DFT results

According to r2SCAN+rVV10, the reaction Si-CH3 + H2 → Si-H + CH4 of one molecule with one Si-CH3 bond in organosilicate glass (SiCOH) with CH3/Si = 1/3 (Si30C10O55H30 model) (initial state with the molecule next to the bond, one site chosen for a low-lying TS, bond length 1.84 Å, attacked Si neighbors: 3 O + 1 C, leaving C neighbors: 3 H + 1 Si, angles to the bond: 109°, 110°, 115°) (remark: the glass is a bond-switching model) has a separation between the Si under attack and the departing C of 1.84 Å, a r(Si_attacked–H_mol) for the molecule's attacking atom of 5.30 Å, a distance between the attacking H of the molecule and the transferred H of 0.74 Å and a distance between the leaving C and the transferred H of 3.58 Å.

At the RPBE//rev-vdW-DF2 level, adsorbed Ti(C2H5)Cl3 on Al-terminated Al3Ti(110) (remark: the same calculation in rev-vdW-DF2 missed its lab check) shows an E_f (vs. Ti(s), CH4(g), HCl(g), H2(g)) of -2.72 eV.